Simulation summary

PBEsol ΔSCF on r2SCAN+rVV10 geometries run on (101)-oriented α-cristobalite SiO2 with a single-silanol surface concentration of 4.9 × 10¹⁴ cm⁻², Si atom (in H5HfO3Si; bonded to 3 H and O) of the adsorbed product of the step Hf-O-H* + SiH3(NiPr2) → Hf-O-SiH3* + HNiPr2 (earlier: HfCl4 binds at O-H and loses Cl as HCl, then H2O replaces the grafted group's Cl with OH, releasing HCl (three times)), at a coverage of 0.61/nm² (remark: not checked against measurements; the product may have lower forms) finished: core-level Si 2p3/2 binding-energy shift (relative to Si bonded to 3 H and N in gaseous SiH3(NiPr2)) = 0.67 eV
r2SCAN ΔSCF on r2SCAN+rVV10 geometries run on surface-hydroxylated m-HfO2(-111) (2.3 OH_t and 2.3 OH_br per nm²), Si atom (in ClSi; bonded to Cl, and to 2 O of the surface) of reacted SiCl2 (split into ClSi (on Hf and O) and Cl (on Hf)), at a coverage of 0.76/nm² (remark: not checked against measurements; other products may be lower) finished: core-level Si 2p3/2 binding-energy shift (relative to Si bonded to 2 Cl in gaseous SiCl2) = -2.57 eV, initial-state part of the Si 2p3/2 shift (relative to Si bonded to 2 Cl in gaseous SiCl2) = -0.89 eV, final-state (screening) part of the Si 2p3/2 shift (relative to Si bonded to 2 Cl in gaseous SiCl2) = -1.68 eV